DFT results

[r²SCAN+rVV10] a 2-atom Ta cluster on α-cristobalite SiO2(101) with 2.4 OSiMe3 and 2.4 OH per nm² (remark: this method missed its lab check; reactions weren't searched for, so a lower one may exist): relative energy of the surface-bond-cleaving geometry versus the lowest-lying intact geometry = -3.61 eV